Calculated properties

We ran r²SCAN on a Cr dopant on a vanadium site (Cr$_{V}$) in VN in P-6m2, No. 187 and found that its Bader charge on Cr is 1.24 e, its μ(Cr) is 0 Bohr magnetons, its relaxation volume is -1.4 Å3, its d$_{min}$(Cr-N) is 2.04 Å and its d$_{min}$(Cr-V) is 2.63 Å.